MoNb$_{2}$Ge$_{6}$(001) surface (space group C222, orthorhombic), d$_{slab}$ = 20.1 Å | r²SCAN | surface energy: 1.7 J m-2
ZnHg$_{2}$Te$_{3}$(010) surface (space group Cc, monoclinic), d$_{slab}$ = 6.8 Å | PBEsol | surface energy: 0.3 J m-2
Au$_{2}$RhY(100) surface (space group I4/mmm, tetragonal), d$_{slab}$ = 6.0 Å | r²SCAN+SOC | surface energy: 1.7 J m-2
MnBa$_{3}$N$_{3}$(0001) surface (space group P6$_{3}$/m, hexagonal), d$_{slab}$ = 10.9 Å | r²SCAN+rVV10 (remark: doubtful: it includes the strain energy of another functional's geometry) | surface energy: 0.6 J m-2
InAg$_{2}$Au$_{6}$(010) surface (space group C2/m, monoclinic), d$_{slab}$ = 4.2 Å | r²SCAN | surface energy: 0.9 J m-2
CrCaO$_{3}$(001) surface (space group Pnma, orthorhombic), d$_{slab}$ = 5.2 Å | vdW-DF-C09 (remark: not the ground state; doubtful: it includes the strain energy of another functional's geometry) | surface energy: 1.4 J m-2
AgRbO$_{2}$(100) surface (space group C2/c, monoclinic), d$_{slab}$ = 13.1 Å | r²SCAN+D3(BJ) | surface energy: 0.6 J m-2
V$_{2}$Zr(10-10) surface (space group P6$_{3}$/mmc, hexagonal), d$_{slab}$ = 8.9 Å | HSE12s (remark: doubtful: it includes the strain energy of another functional's geometry) | surface energy: 1.9 J m-2
CuRhCa$_{3}$(001) surface (space group Pmmn, orthorhombic), d$_{slab}$ = 12.9 Å | r²SCAN+SOC (remark: doubtful: it includes the strain energy of another functional's geometry) | surface energy: 0.6 J m-2
Sn$_{2}$Ta(0001) surface (space group P6$_{4}$22, hexagonal), d$_{slab}$ = 9.8 Å | r²SCAN | surface energy: 1.3 J m-2
MnK$_{2}$Cl$_{4}$Br$_{2}$(101) surface (space group I4/mmm, tetragonal), d$_{slab}$ = 17.0 Å | vdW-DF-C09 (remark: doubtful: it includes the strain energy of another functional's geometry) | surface energy: 0.2 J m-2
Au$_{2}$BaP$_{4}$(100) surface (space group Fddd, orthorhombic), d$_{slab}$ = 8.2 Å | PBEsol | surface energy: 1.0 J m-2
Sr2CaIr (space group Pnma), (010) surface, 14.5 Å film | PET-OMat-S (machine-learned potential) | surface energy: 0.3 J m-2
Cs2SiH6 (space group P-3m1), (11-20) surface, 8.6 Å film | HSE06 | surface energy: 0.3 J m-2
HfBaSe$_{3}$(001) surface (space group Cmcm, orthorhombic), d$_{slab}$ = 7.8 Å | r²SCAN | surface energy: 0.5 J m-2
HfRhAs (space group P-62m), (10-10) surface, 22.9 Å film | HSE06 (remark: doubtful: it includes the strain energy of another functional's geometry) | surface energy: 2.1 J m-2
Fe$_{4}$MoV$_{5}$(110) surface (space group P4/mmm, tetragonal), d$_{slab}$ = 4.1 Å | MACE-MPA-0 (machine-learned potential) | surface energy: 2.3 J m-2
Cu$_{4}$ScP$_{2}$(11-20) surface (space group R-3m, rhombohedral), d$_{slab}$ = 3.9 Å | PBEsol | surface energy: 1.2 J m-2
BaO$_{3}$(010) surface (space group Aea2, orthorhombic), d$_{slab}$ = 3.6 Å | PBEsol | surface energy: 0.4 J m-2
Cu$_{2}$Ag$_{3}$Co(100) surface (space group C2/m, monoclinic), d$_{slab}$ = 16.4 Å | HSE12 (remark: doubtful: it includes the strain energy of another functional's geometry) | surface energy: 1.1 J m-2
Hf2ZrIrAu2Al3 (space group Amm2), (010) surface, 5.8 Å film | TM (remark: doubtful: it includes the strain energy of another functional's geometry) | surface energy: 2.3 J m-2
Sn$_{3}$O$_{4}$(100) surface (space group Pbam, orthorhombic), d$_{slab}$ = 18.2 Å | PBEsol | surface energy: 0.3 J m-2
InNb$_{8}$(100) surface (space group I4/mmm, tetragonal), d$_{slab}$ = 14.7 Å | PBEsol | surface energy: 2.7 J m-2
RhAsP(001) surface (space group P2$_{1}$/c, monoclinic), d$_{slab}$ = 8.2 Å | r²SCAN | surface energy: 1.3 J m-2